DFT results

Q: What does AM05 give for MgLaLuO4 (Aem2) (at 2 GPa) (remark: doubtful)?
A: The orientationally averaged effective hole mass (harmonic average) is 1.820 m_e.

Task: estimate the r2SCAN meta-GGA result for Mn2GeCl6 (C2/m, no. 12) (at the lattice parameters of Mn2GeBr6) (remark: doubtful).
Answer: orientationally averaged effective hole mass (harmonic average) 2.176 m_e

Q: What does r2SCAN+rVV10+SOC give for Pb4H8N2S2 (C2/c, no. 15)?
A: The orientationally averaged effective hole mass (harmonic average) is 0.706 m_e.

Task: estimate the r2SCAN meta-GGA result for PbMgSSe (R-3m, no. 166).
Answer: orientationally averaged effective hole mass (harmonic average) 0.287 m_e

Task: estimate the r2SCAN+D3(BJ) result for C28H12F4N4O2S2 (P-1, no. 2) (at 1 GPa) (remark: doubtful: two programs disagree under rVV10).
Answer: orientationally averaged effective hole mass (harmonic average) 1.246 m_e

Task: estimate the SCAN result for Na3Ba3As2Bi (P-62m, no. 189) (at 3 GPa).
Answer: orientationally averaged effective hole mass (harmonic average) 0.277 m_e

Task: estimate the DFT (PBEsol) result for barium zirconium titanium oxide (BaZrTi2O7) (C2, no. 5) (remark: doubtful).
Answer: orientationally averaged effective hole mass (harmonic average) 2.910 m_e

Q: What does TPSS give for B2 magnesium oxide?
A: The orientationally averaged effective hole mass (harmonic average) is 1.146 m_e.

Task: estimate the DFT-LDA result for Ga2Si2O7 (C2/m, no. 12) (uniaxial ε_[001] = -3.6%, ε⊥ = 0).
Answer: orientationally averaged effective hole mass (harmonic average) 1.462 m_e

Q: What does r2SCAN meta-GGA give for Pb5CdSeTe5 (P3m1, no. 156) (-2.4% biaxial (0001) strain at constant perpendicular cell length)?
A: The orientationally averaged effective hole mass (harmonic average) is 0.170 m_e and the mean in-plane normal stress in the tension-positive convention is -2.664 GPa.

Q: What does SCAN+rVV10 give for SrTaNO2 (Ima2)?
A: The orientationally averaged effective hole mass (harmonic average) is 0.497 m_e.

Q: What does DFT (PBEsol) give for lutetium silver sulfide (LuAgS2) (I4_1md, no. 109)?
A: The orientationally averaged effective hole mass (harmonic average) is 0.537 m_e.

Q: What does DFT (PBEsol) give for cubic potassium cadmium fluoride (at the lattice parameters of RbCdF3) (remark: doubtful)?
A: The orientationally averaged effective hole mass (harmonic average) is 1.018 m_e.

Q: What does r2SCAN meta-GGA give for rhombohedral potassium niobate (R3m, no. 160) (sheared by +1.5% between the [11-20] and [1-100] axes) (remark: doubtful)?
A: The orientationally averaged effective hole mass (harmonic average) is 1.569 m_e.

Q: What does HSE06 hybrid DFT give for potassium lead bromide (K2PbBr6) (I4/m, no. 87) (remark: doubtful)?
A: The orientationally averaged effective hole mass (harmonic average) is 1.761 m_e.

Q: What does r2SCAN meta-GGA give for Tl2TeCl4Br2 (I4/mmm)?
A: The orientationally averaged effective hole mass (harmonic average) is 1.804 m_e.

Task: estimate the TASK result for CsScH2P2O8 (P21/c) (remark: doubtful).
Answer: orientationally averaged effective hole mass (harmonic average) 3.009 m_e

Q: What does r2SCAN meta-GGA give for BaCaPCl (R3m, no. 160) (remark: doubtful)?
A: The orientationally averaged effective hole mass (harmonic average) is 1.007 m_e.

Task: estimate the mBJ result for CdTiSO6 (P-31c, no. 163).
Answer: orientationally averaged effective hole mass (harmonic average) 1.792 m_e

Q: What does rMS-RPBEl give for KNaSrCaI6 (R3, no. 146)?
A: The orientationally averaged effective hole mass (harmonic average) is 1.023 m_e.

Q: What does DFT (PBEsol) give for Li4TeO5 (I4/m, no. 87) (remark: doubtful)?
A: The orientationally averaged effective hole mass (harmonic average) is 3.432 m_e.

Q: What does TASK give for scandium(III) telluride (Sc2Te3) (R-3c, no. 167)?
A: The orientationally averaged effective hole mass (harmonic average) is 0.228 m_e.

Task: estimate the DFT-LDA result for cadmium copper iodide (CdCu2I4) (I-42m, no. 121).
Answer: orientationally averaged effective hole mass (harmonic average) 0.473 m_e

Q: What does GLLB-SC give for aluminum gallium telluride (AlGaTe2) (Cm, no. 8)?
A: The orientationally averaged effective hole mass (harmonic average) is 0.368 m_e.